Computed values

formula & symmetry & case & method & B–In distance to the 4 nearest In neighbors [Å] & stretching force constant between boron and each of its 4 nearest indium atoms [eV/Å²] \\
\hline
zinc-blende InAs & F-43m & B on As's site, charge -2 & HSE06 & 2.27 & 6.9 \\